compound	symmetry	functional	lattice thermal conductivity in r2SCAN+U with dispersion forces at 300 K in the best direction [W/(m K)]
HfMgCl6	No. 163	r2SCAN+U+rVV10	2.5